P substituting for Sc at the Σ3 (112)[1-10] symmetric tilt grain boundary in L12 Al3Sc, substituting on the most open Sc site, one solute atom per 1.64 nm² by r²SCAN (remark: not checked against measurements; the solute relaxes over 1 Å off that site) → segregation energy relative to a substitutional site in bulk Al3Sc (negative = favorable segregation) -2.06 eV
S_Sc at the Al3Sc(111)/α-quartz SiO2(0001) coincidence interface with O-terminated SiO2, one solute atom per 0.87 nm², matched at 3:4 surface cells, rotated by 30°, SiO2 strained by 1.7% and 1.7% by GGA-PBEsol (remark: not checked against measurements; an idealized interface, with no sites tried inside the SiO2; the partner has distorted; a lower structure may exist; the solute relaxes over 1 Å off that site) → ΔE_seg for the lowest-energy segregation site, bulk Al3Sc substitutional reference (negative = attractive) -2.82 eV
Al-site Cu at the commensurate Al3Sc(111)/TiN(111) heterointerface, N-terminated on the TiN side, one solute atom per 0.87 nm², matched at 1:4 surface cells, rotated by 0°, TiN strained by -3.4% and -3.4% by r²SCAN (remark: not checked against measurements; an idealized interface, with no sites tried inside the TiN) → ΔE_seg for the lowest-energy segregation site, bulk Al3Sc substitutional reference (negative = attractive) 0.08 eV
S substituting for Al at the coincidence interface of Al3Sc(111) with Ta-terminated WC-type TaN(0001), one solute atom per 0.87 nm², matched at 1:4 surface cells, rotated by 0°, TaN strained by -1.6% and -1.6% by GGA-PBEsol (remark: not checked against measurements; an idealized interface, with no sites tried inside the TaN) → ΔE_seg for the lowest-energy segregation site, bulk Al3Sc substitutional reference (negative = attractive) -0.30 eV
P substituting for Al at the coincidence interface of Al3Sc(111) with two sheets of graphene, one solute atom per 0.87 nm², matched at 3:16 surface cells, rotated by 30°, graphene strained by 1.8% and 1.8% by r2SCAN+rVV10 (remark: not checked against measurements; an idealized interface, with no sites tried inside the graphene) → ΔE_seg for the lowest-energy segregation site, bulk Al3Sc substitutional reference (negative = attractive) -1.22 eV
S incorporated on an interfacial Sc lattice site in a commensurate Al3Sc(111)/Ru(0001) heterostructure, one solute atom per 0.87 nm², matched at 3:13 surface cells, rotated by 16.1°, Ru strained by 2.7% and 2.7% by GGA-PBEsol (remark: not checked against measurements; an idealized interface, with no sites tried inside the Ru) → ΔE_seg for the lowest-energy segregation site, bulk Al3Sc substitutional reference (negative = attractive) -1.45 eV